Calculated properties

At the optB88-vdW//rev-vdW-DF2 level, the reaction CHCH2OH* + O* → CCH2OH* + OH* on Ru(0001) (remark: not checked against measurements) shows a reaction energy (each species adsorbed separately) of 0.25 eV.

At the transition-state theory on HSE06-D3(BJ)//r2SCAN+rVV10 level, the reaction O-H* + O-Hf(NMe2)3* → (O)2Hf(NMe2)2* + HNMe2 (later ligand exchange; following O-H* + Hf(NMe2)4 → O-Hf(NMe2)3* + HNMe2; the grafted Hf is bonded to one O and two OH of the surface) on hydroxyl-terminated hexagonal La2O3(0001) with a surface OH density of 10.0 nm⁻² (surface cell area 1.20 nm²) (remark: r2SCAN+rVV10 missed its lab check on barriers) shows a log10 of the rate constant of crossing the barrier in s⁻¹ (100 °C) of 10.6, a log10 of the rate constant of crossing the barrier in s⁻¹ (200 °C) of 11.1, a log10 of the rate constant of crossing the barrier in s⁻¹ (300 °C) of 11.4 and a log10 of the rate constant of crossing the barrier in s⁻¹ (400 °C) of 11.6.

According to HSE06//r2SCAN+rVV10, a GaN(10-10) slab with 9.1 HCl per nm² adsorbed on its originally bare surface (surface unit cell of 0.99 nm²) (remark: a rebuilt layer, which a real surface needn't reach) has a shift of the vacuum level from the unmodified surface (against the potential deep in the slab) of 2.63 eV.

At the DFT-r2SCAN level, interstitial H near the interface of SiO2 on Si0.75Ge0.25(001) strained to Si (2.0 Å into the amorphous SiO2 from interface 2, bonded to 1 O at charge +1, bonded to 1 H at charge -1, Fermi level at the VBM of Si0.75Ge0.25, against H2 molecules) (remark: one site in one model; the defect moves or rebonds away from this site; not checked against measurements) shows a formation energy (charge 0) of 1.29 eV.

According to rev-vdW-DF2, an adlayer of acac on Al-terminated RuAl(100) (1.07 nm² cell, acac: acetylacetonate) (remark: at best metastable in rev-vdW-DF2) has a work function (4.7 per nm²) of 3.67 eV and a mean Bader charge per adsorbate (4.7 per nm²) of -1.05 e.

At the r2SCAN-D4//ωB97X-D3(BJ) level, Cl⁻ formation from gaseous BeCl2 by electron-induced ion-pair dissociation, leaving BeCl⁺ (remark: not checked against measurements) shows a thermochemical threshold energy at 0 K of 10.64 eV.

According to ωB97M-V//r2SCAN+rVV10, the reaction Ru(tmm)(CO)3 → Ru(tmm)(CO)2* + CO (Ru(tmm)(CO)3 = tricarbonyl(trimethylenemethane)ruthenium) at a full inhibitor layer of (3-aminopropyl)triethoxysilane (bound by APTES + H* → SiC7H18NO2* + C2H6O; 1.4 per nm²) on amorphous SiO2 with 4.1 OH per nm² (1.45 nm² cell) (remark: not checked against measurements; from a constrained structure, not a true saddle; one patch of a glass that a learned potential made; the slab has a lower form) has a transition-state energy (relative to the separated reactants) of 1.27 eV, an activation barrier (from the adsorbed state) of 1.93 eV and a shift of the transition-state energy by the inhibitor (inhibited less uninhibited surface, each at its best site) of 0.43 eV.

According to r2SCAN-D4//ωB97X-D3(BJ), the gas-phase dissociative ionization e⁻ + MoMeF2 → MoMeF + F⁺ + 2 e⁻ (remark: not checked against measurements) has a thermochemical threshold energy at 0 K of 22.97 eV.

At the PBE0-D3(BJ)//ωB97X-D3(BJ) level, the gas-phase dissociative ionization e⁻ + HfEtCl → HfEt⁺ (rearranged) + Cl + 2 e⁻ (remark: not checked against measurements; the spin-orbit correction may lower a closed shell slightly too much) shows a thermochemical threshold energy at 0 K of 11.39 eV.

At the r2SCAN+rVV10//rev-vdW-DF2 level, Al(N(CH3)2) adsorbed on Al-terminated θ-CuAl2(001) precovered with 13.7 O per nm² (1.46 nm² surface supercell) (remark: the same calculation in rev-vdW-DF2 missed its lab check on clean surfaces; the surface itself rearranges; the layer rearranges into a lower form than its reference; may include a further rebuilding of the surface) shows a formation energy (against Al(s), CH4(g), NH3(g) and H2(g)) of 0.23 eV and a change in adsorption energy from the clean surface (positive if weaker) of -1.01 eV.

At the ωB97M-V//ωB97X-D3(BJ) level, gaseous HfCl2(OtBu) (name: (tert-butoxo)dichlorohafnium) (remark: not checked against measurements) shows a vertical ionization energy of 7.22 eV, an adiabatic ionization energy of 6.92 eV, a vertical electron affinity of 0.88 eV, an adiabatic electron affinity of 0.94 eV and an anion vertical detachment energy of 1.04 eV.

According to ωB97M-V//r2SCAN+rVV10, the reaction Hf* + 4 F* + Hacac(g) → Hf vacancy + HfF3(acac)(g) + HF(g) at a top Hf atom (originally bonded to 6 F) on amorphous HfF4 (1.39 nm² cell) (remark: r2SCAN+rVV10 missed its lab check on which materials etch; one site of one small amorphous model) has an overall reaction energy per atom removed of 2.68 eV.

At the HSE06 ΔSCF level, the mean line of the regular O atoms inside the amorphous HfO2 in a stack of La-incorporated HfO2/SiO2 on Si(001) (remark: one small model of the interface; includes this model's interface dipole) shows a core-level O 1s binding energy (from the valence band maximum of Si, calibrated to one measured line) of 529.96 eV.

At the DFT-r2SCAN level, In at a substitutional site next to interstitial Si in diamond cubic silicon (space group Fd-3m) (charge +1, C3v symmetry, atom: the defect's Si, with 1 In and 9 Si as neighbours) shows a single-atom (Einstein) wavenumber (stiffest axis, with all other atoms held) of 309 cm-1, a single-atom (Einstein) wavenumber (middle axis, with all other atoms held) of 225 cm-1, a single-atom (Einstein) wavenumber (softest axis, with all other atoms held) of 224 cm-1 and a single-atom (Einstein) wavenumber (stiffest axis, with all other atoms held, 64-site cell, one k-point) of 308 cm-1.

At the rev-vdW-DF2 level, Ti(N(CH3)2)2(C2H4)Cl adsorbed on Al-terminated Al3Ti(110) shows a shortest bond from adsorbate Ti to surface Al of 2.74 Å, a shortest bond from adsorbate Ti to surface Ti of 3.02 Å, a shortest bond from adsorbate C to surface Al of 2.32 Å, a shortest bond from adsorbate N to surface Al of 1.95 Å, a shortest bond from adsorbate Cl to surface Al of 2.43 Å and a longest Ti-C bond length within the adsorbate of 2.33 Å.

According to a mean-field microkinetic model on optB88-vdW//rev-vdW-DF2 (worse than guessing on published processes), thermal ALD of Cu on the Cu(111) surface from alternating pulses of [CuCl]3 and H2 (doses: 10 Pa for 2 s then 100 Pa for 10 s, with 5 s purges) (remark: this model missed its lab check; growth may be false or begin too cold, as the functionals may put it too far downhill) has a lowest temperature of the ALD window (scanned from 50 to 400 °C) of 150 °C and a highest temperature of the ALD window (scanned from 50 to 400 °C) of 400 °C.

At the binary-encounter-Bethe (BEB) theory on Hartree-Fock orbitals with an ωB97M-V threshold level, gaseous ZrCl (name: zirconium monochloride) (remark: not checked against measurements; Hartree-Fock's electronic state may differ from DFT's; a ground state's spin is unsure) shows a peak total electron-impact ionization cross section of 9.43 Å² and an electron energy at the peak of the ionization cross section of 56 eV.

According to PBEsol ΔSCF on r2SCAN+rVV10 geometries, a surface O atom (bonded to 3 Ga; 2.8 Å below the surface's top heavy atom) of bare a-InGaZnO4 (remark: its lab check passed, but had no case like this; one small patch, and a learned potential made the glass) has a core-level O 1s binding energy (from the vacuum level, calibrated to one measured line) of 536.08 eV and a core-level O 1s binding-energy shift (relative to the substrate's own line) of -0.01 eV.

According to optB88-vdW//rev-vdW-DF2, the elementary step Mo(cyclo[CCHCHCHCH])(ads) → Mo(ads) + cyclo[CCHCHCHCH](ads) on the Mo(110) surface (remark: this method puts whole depositions too far uphill) has a reaction energy (each species adsorbed separately) of -0.08 eV.

According to HSE06-D3//r2SCAN+rVV10, thiophene adsorbed on bare α-MoO3(010) (coverage 0.77 × 10¹⁴ cm⁻², molecular state) (remark: not checked against measurements; the gap nearly closes, so it's sensitive to the cell and method) has an adsorption energy (negative if bound) of -0.39 eV.

According to harmonic transition-state theory on RPBE//rev-vdW-DF2, the decomposition of surface-bound HCOOH to surface-bound HCOO and H on Ir(111) with 11.6 coadsorbed F atoms per nm² (1.03 nm² surface supercell) (remark: the barrier may be too high, as the path starts above the reactants' lowest state; any barrier to entering the layer is left out) has a log10 of the reaction probability per collision from the gas (300 °C, if the layer doesn't block it) of -7.6.

According to r2SCAN ΔSCF, an Al atom (bonded to 3 O at 1.74 to 1.86 Å and 3 Ru at 2.60 to 2.73 Å; 2.1 Å into the amorphous Al2O3 from the electrode's outer plane) in a stack of metal-insulator-metal structure with Ru(0001) electrodes and an amorphous Al2O3 dielectric (remark: atoms' shifts narrowly missed their lab check; one small model of the interface; the stack has a lower, rebuilt form; the shift's zero is unsure by a few tenths of an eV; the frozen core made Al's shifts 12% off in test molecules) has a core-level Al 2p binding-energy shift (relative to the mean line 3 to 5.5 Å from the metal in the amorphous Al2O3) of -1.48 eV.

According to r2SCAN+rVV10, Zn/Ti co-substituted wurtzite Al0.67Sc0.33N with cation-site fractions of 4.17% Zn and 4.17% Ti (fully relaxed, single Al28Sc16Ti2Zn2N48 SQS) has a density of 3.531 g/cm³, an effective polar phonon frequency (perpendicular to c) of 603 cm-1 and an effective polar phonon frequency (along c) of 474 cm-1.

At the B2GP-PLYP-D3(BJ)//ωB97X-D3(BJ) level, dissociative ionization of gaseous H3PO3 into HOPHO2 + H⁺ + 2 e⁻ by electron impact (parent molecule: phosphonic acid) (remark: not checked against measurements) shows a thermochemical threshold energy at 0 K of 18.42 eV.

According to ωB97X-D3(BJ), gaseous Mo(iPrCp) (name: (isopropylcyclopentadienyl)molybdenum) has a shortest Mo-C distance (center to ligand) of 2.322 Å and a longest Mo-C distance (center to ligand) of 2.577 Å.

According to DFT-r2SCAN, an In atom (bonded to 4 O; 3.84 Å from the defect) at an O vacancy (charge +2; the missing O was bonded to 3 In; nearest metals In at 2.4 Å, In at 2.6 Å, In at 2.8 Å, In at 3.8 Å and In at 3.9 Å) in amorphous In2O3 (remark: such values missed their lab check, which had only other elements; a learned potential made the glass) has a quadrupole coupling C_Q of ¹¹⁵In of -236 MHz and a field-gradient asymmetry η of 0.45.

At the r2SCAN-D4/SMD//B3LYP-D4 with no outer waters level, the aqueous equilibrium [Cu(H2O)6]²⁺ + C10H12N2O8⁴⁻ ⇌ [Cu(C10H12N2O8)]²⁻ + 6 H2O (ligand, in any protonation state: ethylenediaminetetraacetate) (remark: the same calculation in ωB97M-V/SMD missed its lab check; the method's mean absolute error on like measurements is 8.8 log units) shows a log10 of the binding constant at 25 °C of 50.8.

According to r2SCAN-D4/SMD//B3LYP-D4 with no outer waters, the aqueous conversion of [Hf(H3SiO4)(OH)3(H2O)2] (distorted octahedral, singlet, ligand bound by 1 O, protonated at O ×3) to [Hf(H3SiO4)(OH)3(H2O)3] (pentagonal bipyramidal, singlet, ligand bound by 1 O, protonated at O ×3) (balanced by liquid water; ligand, in any protonation state: silicate) (remark: not checked against measurements) has a standard Gibbs energy change at 25 °C of 29.5 kJ/mol.

According to RPBE, Co4 cluster adsorbed on clean TiN(100) (lowest-energy geometry found, no chemical reaction with the support) (remark: the same calculation in r2SCAN+rVV10 missed its lab check) has a binding energy per atom against isolated adatoms (positive if bound) of 0.98 eV, an energy to detach one atom as an isolated adatom of 1.59 eV, an energy per atom relative to the bulk metal of 1.51 eV, a binding energy per atom against free atoms (positive if bound) of 2.84 eV and an energy to split into adsorbed clusters of 2 and 2 atoms of 1.38 eV.

At the DFT-HSE06 level, Br at the O position in m-hafnium oxide (on O bonded to 3 Hf at 2.08 Å on average, magnetization 0 μB per cell at charge +1 and 1 μB per cell at charge 0) shows a mass-weighted displacement ΔQ between the charge states (+1/0) of 2.29 amu^½ Å and a largest displacement of an atom between the charge states (+1/0) of 0.17 Å.

According to HSE06-D3//r2SCAN+rVV10, hexafluorobutadiene adsorbed on bare monoclinic ZrO2(-111) (coverage 0.75 per nm², reacted: split into C4F4 (on O and Zr) and 2 × F (on Zr), 2 C-F bonds opened) (remark: not checked against measurements; other products may be lower) has a reactive adsorption energy from the gas (negative if exothermic) of -3.85 eV.

According to ωB97M-V//ωB97X-D3(BJ), gaseous SnH3(SiMe3) (name: trihydrido(trimethylsilyl)tin) (remark: the ion is at best metastable) has a root-mean-square radius of the extra electron's orbital in the relaxed anion of 2.6 Å.